formula	space group	theory	electronic mean free path ℓ at T = 300 K [nm]
B2 IrAl	-	phonons alone in PBEsol, at 300 K	112.2
B2 YZn	-	phonons alone in PBEsol, at 300 K	2.1
YNi<sub>2</sub>Si<sub>2</sub>	I4/mmm	phonons alone in PBEsol, at 300 K	7.2
Ni<sub>2</sub>Po<sub>2</sub>Cl	R-3m	phonons alone in PBEsol, at 300 K	7.3
CoNiBe2	Fm-3m	phonons alone in PBEsol, at 300 K	23.9
Na<sub>2</sub>Tl	Cmcm	phonons alone in PBEsol, at 300 K	5.8
CsSc<sub>3</sub>Bi<sub>2</sub>Te<sub>2</sub>	P3m1	phonons alone in PBEsol, at 300 K	13.3
BaMg2PbSn	P4/nmm	phonons alone in PBEsol, at 300 K	14.0